Simulation summary

| compound | system | functional | remark | most stable charge state from VBM to CBM of ML MoS₂ [e] |
|---|---|---|---|---|
| near-interface O dangling-bond defect (O bonded to two Al) with additional H in a-Al₂O₃/monolayer MoS₂ | 1.3 Å into the amorphous Al2O3 from interface 1 | HSE06+D3(BJ) | one site in one model; shallow levels aren't counted; a lower structure may be missing | 0.00 |